## ordered InP$_{0.5}$Sb$_{0.5}$(11$\bar{2}$0) slab (P3m1, no. 156), 8.7 Å thin film
r²SCAN results
E$_{vac}$ − E$_{CBM}$: 3.8 eV

## molybdenum mononitride (MoN) (P6$_{3}$/mmc, no. 194)
AM05 results
DOS near E$_{F}$ (about ±0.4 eV): 0.423 states/eV per atom

## In6TeSSe4 (Cm), sheet, 1 layer
r2SCAN+D4 results
theoretical E$_{gap}$: 2.0 eV

## ordered Ge$_{0.2}$Si$_{0.8}$ (Cm, no. 8), neutral silicon vacancy (site 2 of 5), Si-rich environment, 30 atoms per supercell
GGA-PBE results
remark: doubtful: it includes the strain energy of another functional's geometry
ΔE$_{f}$: 3.3 eV